Simulation summary

crystal & space group & system & functional & remark & result \\
\hline
TaSi$_{2}$ (tantalum disilicide) & P6$_{2}$22 & migration of the Ga interstitial & r²SCAN & - & transition-state gallium magnetic moment 0 μB; saddle-point relaxation volume 19.6 Å³; shortest Ga-Si interatomic distance at the saddle point 2.25 Å; shortest Ga-Ta interatomic distance at the saddle point 2.52 Å \\
ordered Hf$_{0.5}$Zr$_{0.5}$O$_{2}$ & Pc & $\mathrm{Al_{Hf}}$–$\mathrm{F_{O}}$ pair, polar orthorhombic phase, Hf and Zr in alternate (001) planes, charge -2, on the O site with 2 Hf at 2.04 to 2.13 Å and 1 Zr at 2.17 Å & r²SCAN & - & Bader charge of one O atom 2.9 Å from the defect center (higher value of the 2 types at that distance) -1.31 e; q$_{Bader}$(Hf) for one atom 3.1 Å from the defect center 2.64 e; q$_{Bader}$(O) for one atom 3.2 Å from the defect center -1.33 e; q$_{Bader}$(O) for one atom 3.3 Å from the defect center -1.32 e; q$_{Bader}$(Zr) for one atom 3.3 Å from the defect center 2.18 e; q$_{Bader}$(O) for one atom 3.5 Å from the defect center -1.35 e \\
bare W(110) & - & intact adsorbed CF3COOH, coverage 0.88 per nm² & r2SCAN on r2SCAN+rVV10 geometries & - & work function Φ of the adsorbate/substrate system 4.85 eV \\
TiN & Fm-3m & free-standing 1.6 nm diameter [100] nanowire, 90 atoms per repeat, as Ti45N45, 300 K, current along the wire & RPBE on rescaled r2SCAN geometries & not checked against measurements & conductance in the ballistic limit 26.9 G₀; ballistic Landauer conductance per cross-sectional area G/A 1.01 ×10¹⁵ S/m²; area-normalized ballistic conductance relative to bulk 0.921; fraction of bulk conductivity at the same constant scattering time 0.663 \\
a shorted capacitor of polar (Pca21) Hf0.5Zr0.5O2 (001) between O-ended RuO2(100) electrodes & - & 8 cation planes thick, ordered alloy, rutile RuO2 strained to fit the film, abrupt single-domain model, polarization counted from cubic fluorite, with 1/2 H added for each outermost cation at its top interface, polarized toward the top interface, at the interface that the polarization points toward & r2SCAN+rVV10 & not checked against measurements; an electrode reconstructed; the film reconstructed here & height of the film's outermost O atom relative to its last cation plane 1.22 Å \\
reaction Al(CH3CH(CH2)CH3)3* → Al(CH3CH(CH2)CH3)2* + CH3CH(CH2)CH3* on Al/Cu-terminated θ-CuAl2(101) & - & - & harmonic transition-state theory on RPBE//rev-vdW-DF2 & - & log10 of the reverse rate constant in s⁻¹ at 300 °C, per site at unit coverages 2.9; base-10 logarithm of the reactive sticking coefficient at 300 °C -12.5 \\
H-covered Si(111) with one adatom bound to each topmost Si & - & etch step (*Si)GeBr3 + Br2(g) → *SiBr + GeBr4(g) (Br2 breaking the last Ge-Si back bond), 1.15 nm² cell & rev-vdW-DF2//r2SCAN+rVV10 & not checked against measurements & ΔE$_{ads}$ prior to reaction (< 0 when bound) -0.44 eV; relative energy of the separated products (separated reactants = 0) -1.68 eV \\
C$_{2}$H$_{5}$-precovered Ru(0001) (4.9 C$_{2}$H$_{5}$ per nm²) with adsorbed CH$_{3}$CH$_{2}$O & - & 1.02 nm² cell & rev-vdW-DF2 & the layer has a lower arrangement that the search missed; the search may have missed a lower arrangement of the layer & net Bader charge of the adsorbate -0.51 e; adsorption-induced work function shift Δφ -0.12 eV; highest unscaled harmonic adsorbate frequency ω$_{max}$ 3028 cm⁻¹ \\
gaseous fluorine (F2) & - & F atom (bonded to F; one of 2 alike), isolated molecule & all-electron r2SCAN ΔSCF on r2SCAN+rVV10 geometries & - & F 1s binding energy shift relative to F bonded to H in gas-phase HF 2.37 eV \\
amorphous In-Ga-Zn oxide (In:Ga:Zn = 3:2:1) & - & O atom (bonded to 2 In and 1 Ga; 3.62 Å from the defect) at interstitial H (charge -1; as a hydroxyl; nearest metals Ga at 2.4 Å, In at 2.7 Å, Ga at 2.8 Å, Ga at 3.0 Å and Ga at 3.0 Å) & r²SCAN & such values missed their lab check; a learned potential made the glass; metals trap two of the electrons, and in HSE06 such forms are almost never as stable as charge +1 & C_Q(¹⁷O) 5.39 MHz; η (EFG) 0.55 \\
Rh(CH$_{2}$CHCH$_{2}$)(CO)$_{2}$ + PH$_{3}$ → Rh(PH$_{2}$)(CO)$_{2}$ + CH$_{3}$CHCH$_{2}$ protolysis transition state in the gas phase & - & singlet path, step 2 of 2 & ωB97X-D3(BJ) & - & magnitude of the imaginary vibrational frequency 817 cm⁻¹; Rh–H bond length (additional bond between the reactants) 1.60 Å; Mayer bond order of the additional Rh–H bond between the two reactants 0.58; net Hirshfeld charge on the first reactant moiety 0.21 e \\
HfO$_{2}$ (polar orthorhombic Pca2₁) doped with Sr on 6.25% of the cation sublattice and charge-balanced by vacancies on 3.12% of O sites & - & clamped to the polar phase's (111) plane at -2% biaxial strain, in its own lowest orientation, one quasi-random Hf30Sr2O62 cell & r2SCAN+rVV10 & not checked against measurements & energy above the polar Pca2_1 film 0.0 meV per formula unit \\
α-quartz germanium oxide & P3$_{1}$21 & $\mathrm{Al_{Ge}}$–$\mathrm{Si_{Ge}}$ pair, charge -1, C1 symmetry, local vibrational mode: the 5th highest of 11, in a phonon gap & r²SCAN & its lab check passed, but had no case like this & change in harmonic wavenumber when the defect's silicon-28 atom is replaced by silicon-30 -8.1 cm⁻¹; change in harmonic vibrational frequency on ¹⁸O labelling of one ¹⁶O lying 1.64 Å from the Si of the defect -8.6 cm⁻¹ \\
amorphous InGaO_x (In/Ga = 1/2) & - & O atom (of those within 4 Å) whose 1s level changes most at an O vacancy (charge 0) & r2SCAN with a full core hole & such values missed their lab check; a learned potential made the glass; some sites may ionize in a larger cell; some sites include a lasting rearrangement of the glass & O K-edge XAS centroid (528–548 eV, 1 eV broadening, calibrated to the measured ZnO peak, averaged over the 4 O sites bonded to 3 Ga) 538.88 eV; normalized first moment of the O K-edge XAS (528 to 548 eV, 1 eV broadening, aligned to the measured ZnO peak), averaged across the 9 sites with bonds to 2 In and 1 Ga 538.49 eV; normalized first moment of the O K-edge XAS (528 to 548 eV, 1 eV broadening, aligned to the measured ZnO peak), averaged across the 3 sites with bonds to 2 In and 2 Ga 538.55 eV; normalized first moment of the O K-edge XAS (528 to 548 eV, 1 eV broadening, aligned to the measured ZnO peak), averaged across the 14 sites with bonds to 1 In and 2 Ga 538.77 eV; E$_{onset}$(defect) − E$_{onset}$(defect-free) for the O K edge of the same atom, averaged over 33 sites -0.26 eV; minimum signed shift among 33 sites of the O K-edge NEXAFS onset from that of the same atom in the defect-free cell -0.85 eV \\
diamond-cubic germanium & - & $\mathrm{In_{Ge}}$–$\mathrm{N_{Ge}}$ pair, at the measured lattice, charge -1, spin 1/2, about C3v symmetry, nucleus: Ge with 4 Ge at 2.45 to 2.46 Å, 8.27 Å from the atom with the most spin, mean of 6 alike & HSE06 & the cell is far too small for this state; sensitive to the k-mesh & Voronoi spin population of the atom 0.009 electrons; s-orbital spin population in the atom's PAW sphere 0.004 electrons; N$_{p}$↑ − N$_{p}$↓ in the atom's PAW sphere 0.002 electrons \\
beta-gallia & - & $\mathrm{Rh_{Ga}}$ defect, octahedral Ga site, neutral, 1e20 defects/cm³, averaged over directions & HSE06 (partly with r2SCAN force constants) + T-matrix and Boltzmann transport & the same calculation in r2SCAN missed its lab check & κ$_{ph}$ at 300 K for a 20 nm phonon-boundary scattering length 5.47 W/m-K; κ$_{ph}$ at 300 K for a 100 nm phonon-boundary scattering length 8.76 W/m-K; κ$_{ph}$ at 300 K for a 1000 nm phonon-boundary scattering length 13.1 W/m-K \\
inward diffusion of S on ferromagnetic Co (0001) & - & 2.1 S atoms/nm², from its most stable site on the surface to that 2.15 to 4.3 Å deep & rev-vdW-DF2 & not checked against measurements; the saddle leads to a state with a displaced host atom & zero-point-exclusive overall barrier height 4.76 eV; zero-point vibrational energy (ZPVE) correction to the barrier height -0.01 eV; pre-exponential factor k$_{0}$ of the rate coefficient at 300 °C 4.1e+12 s⁻¹ \\
pristine Cu(111) & - & one impact of a neutral 50 eV Ar atom, incident along the normal, on a line that passes 1.39 Å from Cu at the top and 1.43 Å from Cu at the top, slab at 0 K, depths below the host's highest atom, negative above it & r2SCAN molecular dynamics & one trajectory, not a mean & depth of the impinging particle after 0.8 fs of simulation time -3.72 Å; depth of the impinging particle after 5 fs of simulation time -3.07 Å; depth of the impinging particle after 9.2 fs of simulation time -2.42 Å; depth of the impinging particle after 13.4 fs of simulation time -1.77 Å; depth of the impinging particle after 17.8 fs of simulation time -1.12 Å; depth of the impinging particle after 22.7 fs of simulation time -0.49 Å \\
zircon-type hafnium orthosilicate & - & $\mathrm{Co_{Hf}}$ defect, charge +1, spin 3, about C1 symmetry & r2SCAN on HSE06 geometries & a lower, rearranged state exists; the ground state is unsure & total spin population on the Co atoms 3.15 electrons; total spin population on the Hf atoms -0.02 electrons; total spin population on the O atoms 2.88 electrons; total spin population on the Si atoms -0.01 electrons \\
hydroxylated α-Al2O3(0001), with 5.1 terminal OH and 5.1 bridging OH per nm² & - & reaction O-H* + ZnEt2 → O-ZnEt* + C2H6 (first ligand exchange), 1.37 nm² cell & r2SCAN+rVV10 & - & Zn–O interatomic distance for the new bond in the product structure 1.97 Å \\
dangling bond on a silicon atom with two Si and one O nearest neighbors, in the vicinity of the HfO$_{2}$/Si(001) interface & - & 0.4 Å into the Si from interface 1, the upper (001) face of Si against HfO2, total charge -1, reaction: Si-H + H in a bond of the channel → bare Si + H2 & HISS & one path at one site in one model; the bonds that change differ from those named; the same calculation in HSE06 missed its lab check & energy of the initial state relative to the neutral dangling bond alone, H2 in the gas and an electron at the conduction edge of Si -0.36 eV; energy of the transition state relative to the neutral dangling bond alone, H2 in the gas and an electron at the conduction edge of Si 0.95 eV; energy of the final state relative to the neutral dangling bond alone, H2 in the gas and an electron at the conduction edge of Si 0.29 eV \\
monoclinic hafnium dioxide & P2$_{1}$/c & $\mathrm{Ba_{Hf}}$–$\mathrm{Li_{i}}$ pair, charge 0, spin 1/2, about C1 symmetry, nucleus: Ba with 8 O at 2.37 to 3.21 Å, part of the defect, 4.41 Å from the atom with the most spin & r2SCAN on HSE06 geometries & this charge is never the stable one; the isotropic part lacks core polarization & isotropic ¹³⁷Ba hyperfine coupling a 53.2 MHz; anisotropic ¹³⁷Ba hyperfine parameter b (A∥ = a + 2b) 18.9 MHz \\
Ga dangling bond (backed by two As and one O) with Si in place of the Ga near the interface of Al2O3 on Ga-terminated GaAs(001) & - & 0.7 Å into the GaAs from interface 1, the upper cation-terminated (001) face of GaAs against Al2O3 & HSE06 & one site in one model & net spin magnetic moment in charge state +1 1 μB; shortest bond length of the Si atom, to O, charge state +1 1.678 Å; atomic charge of Si in the intrinsic atomic orbital basis, charge state +1 0.67 e; Hirshfeld spin moment of the Si atom carrying the most spin, charge state +1 0.51 μB \\
reaction Ir(C2H4)2(acac)* + O* → Ir(C2H4)2* + CH3C(O)2CHC(CH3)O* on Ir(111) precovered with 7.4 O per nm² & - & 1.61 nm² cell, acac: acetylacetonate & harmonic transition-state theory on r2SCAN+rVV10//rev-vdW-DF2 & the same calculation in rev-vdW-DF2 missed its lab check on clean surfaces' barriers; only an estimate, as no saddle converged; may be too fast, as any rise to the separated fragments isn't counted & log10 of the forward rate constant in site⁻¹ s⁻¹ at 200 °C and unit coverages -8.0; log10 of the forward rate constant in site⁻¹ s⁻¹ at 300 °C and unit coverages -3.9; log10 of the forward rate constant in site⁻¹ s⁻¹ at 400 °C and unit coverages -1.0 \\
hexagonal lanthanum(III) oxide & P$\bar{3}$m1 & $\mathrm{Zn_{La}}$ defect, charge +2, spin 3/2, about C3v symmetry, nucleus: O with 4 La at 2.29 to 2.47 Å, 4.93 Å from the atom with the most spin, mean of 3 alike & PBEsol on HSE06 geometries & a lower, rearranged state exists; the ground state is unsure & ¹⁷O A$_{iso}$ -0.46 MHz; uniaxial hyperfine constant b of the oxygen-17 nucleus (A∥ = a + 2b) -1.45 MHz; C$_{Q}$(¹⁷O) -0.52 MHz; Voronoi spin population of the atom 0.032 electrons \\
Al–I scission step Al(CH$_{3}$CH(CH$_{2}$)CH$_{3}$)3I* → Al(CH$_{3}$CH(CH$_{2}$)CH$_{3}$)3* + I* on the Al/Cu termination of η2-CuAl(001) (axes b < c < a) & - & - & r2SCAN+rVV10//rev-vdW-DF2 & this method puts whole depositions too far uphill; a pose with a barely broken bond is lower & reaction energy with each species adsorbed separately -0.33 eV \\
first intermediate in the aqueous cleavage of the Si-N bond of Si(OH)F2-NHSiH3 (a cluster model of silicon nitride) by HO2⁻ (keeping its O-O bond) & - & 3 further explicit waters, etchant at 1 mol/L, associative path; at this point: adduct & ωB97M-V/SMD//B3LYP-D4 & - & WBI(Si–N_leaving) 0.71; IAO partial charge of the central Si 1.90 e; IAO charge on the leaving N -1.18 e \\
amorphous 2:1:3 indium-gallium-zinc oxide & - & O atom (neighbours Zn at 1.95 Å (which has 4 O), Zn at 2.02 Å (5 O), Zn at 2.11 Å (5 O), In at 2.19 Å (5 O)), defect-free, quenched sample 2, 1 eV broadening, energy scale calibrated to ZnO's measured peak & LAK with a full core hole on r2SCAN geometries & not checked against measurements; a learned potential made the glass & O K-edge absorption cross section at the 1st of 2 peaks 1.23 Mb; σ$_{peak}$ (O K-edge, 2nd of 2 peaks) 0.45 Mb \\
Ni (nickel) & Fm$\bar{3}$m & $\mathrm{S_{i}}$ defect, ferromagnetic, most stable site, S next to 6 Ni & RPBE & - & d$_{min}$(S-Ni) 2.04 Å; distance from S to the nearest ideal Ni lattice site 1.78 Å \\
F replacing O at the 180° (21$\bar{3}$0) DW in wurtzite-phase ZnO & - & an IDB* with a kink every 2½ cells, whose step moves those kinks, charge +1, one defect per 89 Å² of wall & r2SCAN+rVV10 & - & d$_{min}$(F) at the lowest-energy domain-wall site 2.09 Å; Bader partial charge of the fluorine atom at its most favorable site at the domain wall -0.81 e; shortest bond length of F in the energetically favored domain 2.15 Å; net atomic charge of F from Bader analysis, preferred domain -0.80 e \\
GaN (space group P63mc) doped with 1.2×10²¹ cm⁻³ Mn (2.78% of the Ga sublattice) & - & periodic array of neutral dopants, at the undoped r2SCAN lattice, site symmetry 3m, no spin-orbit coupling & r²SCAN & not checked against measurements & rms electron–impurity matrix element times supercell volume at momentum transfer 0.61 Å⁻¹, 1.21 eV from the band edge 37 eV Å³ \\
3C-silicon carbide & - & $\mathrm{Mn_{Si}}$ defect, 3C polytype, charge +1, spin 1, about Td symmetry, nucleus: Mn with 4 C at 1.92 Å, part of the defect and with the most spin & DD-PBE0 on HSE06 geometries & may be spin-contaminated & Voronoi spin population of the atom 2.444 electrons \\